Formula & Symmetry & System & Method & Average linear CTE (300–1200 K, MD with a DFT-corrected MLIP) [ppm/°C] & max-to-min spread Δα of the lattice-parameter expansion coefficients between 300 and 1200 K in MD simulations using a DFT-corrected interatomic potential [ppm/°C] & Absolute value of the average linear CTE (300–1200 K) [ppm/°C] \\
\hline
Ta4SiO12 & I-4 & temperature: 1200 & PET-MAD corrected by r²SCAN & 4.1 & 2.7 & 4.1 \\